Simulation summary

- ScMnAs (space group P-62m): DFT (r2SCAN) net magnetization 0.98 μB/atom
- Pb2BiF7 (space group Cm): DFT-PBEsol net magnetization 0.00 μB/atom
- half-Heusler MnCuSb: DFT (r2SCAN) net magnetization 0.00 μB/atom
- GdSeCl (space group Pmmn): r2SCAN+rVV10 net magnetization 0.00 μB/atom
- CuTaF6 (space group P312): DFT (r2SCAN) net magnetization 0.00 μB/atom
- CsLaOs4P4 (space group P4/mmm): DFT-PBE net magnetization 0.00 μB/atom
- TiSe3 (space group P21/m): vdW-DF-cx net magnetization 0.00 μB/atom
- NaYSiSe4 (space group Ama2): DFT (r2SCAN) net magnetization 0.00 μB/atom
- BeNiF6 (space group P1): r2SCAN+rVV10 net magnetization 0.00 μB/atom
- Cs2Li3YO4 (space group Ibam): DFT-PBE net magnetization 0.00 μB/atom
- cubic ZrO: r2SCAN+rVV10 net magnetization 0.00 μB/atom
- PdPtSi (space group C2/m): DFT-PBEsol net magnetization 0.00 μB/atom
- BaAcAl6 (space group P4/nmm): DFT (r2SCAN) (remark: the magnetic order is undecided) net magnetization 0.09 μB/atom
- Li2CdGeS4 (space group Pmn2_1): DFT (r2SCAN) net magnetization 0.00 μB/atom
- cubic double perovskite Ba2AgIO6: r2SCAN+rVV10 net magnetization 0.00 μB/atom
- Zr4Al3 (space group P6/mmm): DFT (r2SCAN) net magnetization 0.00 μB/atom